Ta4Ir5 (I4/mmm) | TM | D(E) averaged from about 0.4 eV below to about 0.4 eV above EF: 0.641 states/eV per atom
Ca2Pt2Sn (#12), germanium-on-tin substitution, 1 in 6 | HSE06 hybrid DFT | D(E) averaged from about 0.4 eV below to about 0.4 eV above EF: 0.341 states/eV per atom